1. Mn₄Co₂GaSi (manganese cobalt gallium silicide) (space group No. 115), ε_biax = +2.4% in the (001) plane: MS-PBEl (remark: doubtful) density of states within about 0.2 eV of the Fermi energy 0.334 states/eV per atom, degree of spin polarisation around E_F 99.85 %, largest single-site spin moment (m_max) 2.967 μ_B
2. intermetallic Sc₃Rh₂Pt (space group No. 123): hybrid DFT (HSE06) (remark: doubtful: the k-mesh, or the interpolation on it, may be too coarse) density of states within about 0.2 eV of the Fermi energy 0.317 states/eV per atom
3. Ti₂SiGe (space group No. 47), [001]–[100] shear strain: +1.5%: vdW-DF-cx density of states within about 0.2 eV of the Fermi energy 0.590 states/eV per atom, avg. Fermi velocity v_F 3.670 10⁵ m/s, E_strained − E_unstrained 0.663 meV per atom, shear component of the stress tensor 0.941 GPa
4. intermetallic NbRh₂Fe (space group No. 123): rVV10 density of states within about 0.2 eV of the Fermi energy 0.985 states/eV per atom, avg. Fermi velocity v_F 2.774 10⁵ m/s, degree of spin polarisation around E_F -63.26 %, largest single-site spin moment (m_max) 2.899 μ_B, spin-orbit-induced magnetic anisotropy energy (positive for an easy axis) 0.035 meV per atom, uniaxial magnetocrystalline anisotropy constant K_u (positive for easy axis) 0.367 MJ/m³
5. intermetallic Co₃Pd₄Ni (space group No. 25), +1% [010] uniaxial strain: DFT (LDA) density of states within about 0.2 eV of the Fermi energy 1.268 states/eV per atom, degree of spin polarisation around E_F -77.25 %, largest single-site spin moment (m_max) 1.864 μ_B
6. Na₂Li₂TaO₄ (sodium lithium tantalum oxide) (space group No. 12): optB88-vdW density of states within about 0.2 eV of the Fermi energy 0.221 states/eV per atom
7. La₂AuHgSi₂ (lanthanum gold mercury silicide) (space group No. 187): DFT (r2SCAN) density of states within about 0.2 eV of the Fermi energy 0.647 states/eV per atom
8. intermetallic AgCu₃Zn₄ (space group No. 123), uniaxial strain ∥ [001]: +1.5%, transverse dimensions constant: r2SCAN+D3(BJ) density of states within about 0.2 eV of the Fermi energy 0.238 states/eV per atom, E_strained − E_unstrained 1.446 meV per atom, uniaxial stress (tension positive) 2.270 GPa
9. D023 MnPd₃ (space group No. 139), ε_biax = -1.5% in the (001) plane: DFT (PBEsol) density of states within about 0.2 eV of the Fermi energy 0.941 states/eV per atom, degree of spin polarisation around E_F -1.30 %, largest single-site spin moment (m_max) 3.855 μ_B, E_strained − E_unstrained 3.496 meV per atom, average of the two in-plane principal stresses (tension taken as positive) -2.871 GPa; vs lab value: unstrained MnPd3 (long-period Cu3Au-type superlattice, I4/mmm): ordered moment 4.1 μB (powder, for Mn, neutron diffraction)
10. intermetallic Ag₃Sn (space group No. 225): optB88-vdW density of states within about 0.2 eV of the Fermi energy 0.221 states/eV per atom, avg. Fermi velocity v_F 11.62 10⁵ m/s
11. Y4ScP5 (space group I4/m): vdW-DF2 density of states within about 0.2 eV of the Fermi energy 0.099 states/eV per atom
12. intermetallic URhAl (space group No. 189): PBEsol+SOC density of states within about 0.2 eV of the Fermi energy 1.677 states/eV per atom, largest single-site spin moment (m_max) 1.361 μ_B, magnitude of the largest atomic orbital magnetic moment 1.496 μ_B; vs lab value: ordered moment 0.94 μB (ZrNiAl type, for U, polarized neutron diffraction)